Simulation summary

r²SCAN predicts that TiAg2CaS4 (I-42m, no. 121) has a B0 of 52 GPa.
r²SCAN gives Zn3La2Ba (P4/mmm, no. 123) an orbital-resolved DOS at EF for Ba 5d (eV⁻¹ per Ba atom) of 0.78, an orbital-resolved DOS at EF for La 5d (eV⁻¹ per La atom) of 1.04, an orbital-resolved DOS at EF for La 4f (eV⁻¹ per La atom) of 0.13 and an orbital-resolved DOS at EF for Zn 3d (eV⁻¹ per Zn atom) of 0.011.
r²SCAN gives Al3Ru4Cr (P4/mmm, no. 123) a ρ × λ (worst axis) of 66.9 ×10⁻¹⁶ Ω m².
HSE06 predicts that Cu2Mn2Sr3P4 (P-3m1, no. 164) has a calculated bandgap of 0.5 eV.
r2SCAN shifted to the HSE06 gap gives CuHo2B8O16 (Pbam, no. 55) (remark: 4f levels left out) a photon energy at which the direct absorption coefficient reaches 1 μm⁻¹ of 5.85 eV, a calculated E_onset − Eg of 1.27 eV, a photon energy at which the direct absorption coefficient reaches 10 μm⁻¹ of 6.42 eV, an α_dir(589 nm) of 0.00 per μm and a theoretical maximum power conversion efficiency of a 0.5 μm thick solar cell from direct absorption of 0.0 %.
r²SCAN predicts that Rh2FeW (I4/mmm, no. 139) has a N(EF) of 0.58 per eV per atom.
r²SCAN predicts that Zr3Y2Ge4 (P21/c, no. 14) has an orbital-resolved DOS at EF for Y 4d (eV⁻¹ per Y atom) of 0.72, an orbital-resolved DOS at EF for Zr 4d (eV⁻¹ per Zr atom) of 1.09, an orbital-resolved DOS at EF for Ge 4s (eV⁻¹ per Ge atom) of 0.008 and an orbital-resolved DOS at EF for Ge 4p (eV⁻¹ per Ge atom) of 0.11.
r²SCAN predicts that Pd2GeO6 (Pnnm) has an elastic stiffness C11 of 183 GPa, an elastic stiffness C12 of 113 GPa, an elastic stiffness C13 of 139 GPa, an elastic stiffness C22 of 416 GPa, an elastic stiffness C23 of 146 GPa and an elastic stiffness C33 of 376 GPa.
r²SCAN gives RhMg2Sc3 (Cmmm, no. 65) a σ_abs/V for a small spherical nanoparticle in water at λ = 400–700 nm of 23 μm²/μm³ and a σ_abs/V for a small spherical nanoparticle in water at λ = 700–1350 nm of 5.8 μm²/μm³.
r2SCAN+rVV10 predicts that SnNpCl6 (R-3, no. 148) has an electron effective mass of 5.00 mₑ.
r²SCAN gives Ca6Pt5 (Immm) an ε2^inter(0.5 eV) of 44, an ε2^inter(0.75 eV) of 59, an ε2^inter(1 eV) of 38, an ε2^inter(1.25 eV) of 29, an ε2^inter(1.5 eV) of 26 and an ε2^inter(2 eV) of 15.
r²SCAN predicts that AlZn2Y (Cmcm, no. 63) has a reflectance at 450 nm of 49 %, a reflectance at 550 nm of 46 %, a reflectance at 633 nm of 45 % and a reflectance at 650 nm of 49 %.
r2SCAN+U shifted to the HSE06 gap gives V11NiSr2O22 (Pm, no. 6) a RI at 589 nm (vibration direction 7° from a) of 2.52, a n (E ∥ b, λ = 589 nm) of 2.69 and a refractive index at 589 nm approximately along c* of 3.25.
r²SCAN gives Zn2PtMg (Pmmn, no. 59) a wavelength of the dip in R(λ) of 440 nm and a reflectivity at the bottom of the spectral dip of 40 %.
r²SCAN gives GaAuTi2 (Cmmm, no. 65) a shortest Ti–Au bond length of 2.83 Å and a shortest Ti–Ga bond length of 2.83 Å.
HSE06 gives C9H4N3OSTl (P21/c, no. 14) a calculated bandgap of 2.9 eV.